Calculated properties

Within DFT (PBEsol), a B dopant on a Si site in β-silicon nitride (neutral, 1 unpaired electron) is found to have a B-N bond length (3 nearest N atoms) of 1.60 Å and a distance between B and its 4th closest N neighbour of 1.65 Å.